1. Rh (Fm-3m), solute Mn on the (111) surface, unreconstructed, with the B step (close-packed, with a triangular microfacet), on the vicinal (332) surface with terraces 12.3 Å wide, one Mn per 8.0 Å of step, with Mn attached to the step as an adatom: RPBE on rescaled PBEsol geometries magnetic moment of Mn 4.0 μB